{"compound": "rutile TiO2", "space_group": "P42/mnm", "system": "Au on Ti's site, net spin 0 μB at charge +1 and 1 μB at charge 0", "method": "r²SCAN", "remark": "one charge is never the lowest (negative U); depends on the cell's size; the host also self-traps holes; a lower state was found; such barriers missed their lab check, and real ones can be far lower", "classical h⁺ capture barrier (CCD curve crossing, q_initial = 0) [eV]": 0.03, "Marcus barrier for hole capture in charge state 0 [eV]": 0.03}